We ran r²SCAN on r²SCAN+rVV10 geometries on reacted GeH2 (turned into GeH3O (with OH from the slab, on Si)) on α-cristobalite SiO2(101) with 4.9 single silanols per nm² (coverage 0.61 per nm²) (remark: other products may be lower) and found that its vacuum level with the adsorbate relative to that of the adsorbate-free surface is 0.02 eV.

When the adsorbed product of the step O-SiH3* + H2O → O-SiH2(OH)* + H2 (earlier: SiH3(NiPr2) binds at O-H and loses NiPr2 as HNiPr2) on amorphous InGaZnO$_{4}$ surface at a coverage of 6.9 OH per nm² (coverage 0.86 per nm²) is calculated with r²SCAN on r²SCAN+rVV10 geometries (remark: one small patch, and a learned potential made the glass; the surface is metastable, as it has a lower form; the product may have lower forms), the vacuum level with the adsorbate relative to that of the adsorbate-free surface is 0.19 eV.

We ran r²SCAN on r²SCAN+rVV10 geometries on the adsorbed product of the step Hf-N-H* + AlCl3 → Hf-N-AlCl2* + HCl (earlier: HfCl4 binds at N-H and loses Cl as HCl, then NH3 replaces the grafted group's Cl with NH2, releasing HCl (three times)) on β-Si3N4(0001) with 6.0 NH2 and 6.0 NH per nm² (coverage 0.67 per nm²) (remark: the product may have lower forms) and found that its vacuum level with the adsorbate relative to that of the adsorbate-free surface is 1.53 eV.

We ran r²SCAN on r²SCAN+rVV10 geometries on reacted Zr(NMe2)4 (turned into C8H26N4Zr (with H2 from the slab, on O)) on 4H-SiC(0001) surface with one OH bonded to each topmost Si atom (coverage 1.02 per nm²) (remark: an idealized termination; other products may be lower) and found that its vacuum level with the adsorbate relative to that of the adsorbate-free surface is -0.76 eV.

We ran r²SCAN on r²SCAN+rVV10 geometries on the adsorbed product of the step O-H* + O-Hf(NEtMe)3* → (O)2Hf(NEtMe)2* + HNEtMe (earlier: Hf(NEtMe)4 binds at O-H and loses NEtMe as HNEtMe) on hydroxylated m-HfO$_{2}$(001) slab with 7.6 bridge-bonded OH per nm² of surface (coverage 0.95 per nm²) (remark: the product may have lower forms) and found that its vacuum level with the adsorbate relative to that of the adsorbate-free surface is -0.61 eV.

When intact adsorbed BCl3 on Si(100)-(2×1), with one OH and one H on each dimer, and every OH on the same side of the row (coverage 0.85 per nm²) is calculated with r²SCAN on r²SCAN+rVV10 geometries (remark: at best metastable, as a reacted form is lower), the vacuum level with the adsorbate relative to that of the adsorbate-free surface is 0.86 eV.

We ran r²SCAN on r²SCAN+rVV10 geometries on intact adsorbed ZrCl4 on Si$_{0.5}$Ge$_{0.5}$(100)-(2×1):H with one H per dimer atom (coverage 0.82 per nm²) (remark: one random arrangement of the alloy) and found that its vacuum level with the adsorbate relative to that of the adsorbate-free surface is 0.40 eV.

When reacted SiMe3Cl (split into C3H9Si (on Al and N) and Cl (on Al)) on clean (10-10)-oriented AlN surface (coverage 1.08 per nm²) is calculated with r²SCAN on r²SCAN+rVV10 geometries (remark: other products may be lower), the vacuum level with the adsorbate relative to that of the adsorbate-free surface is -0.14 eV.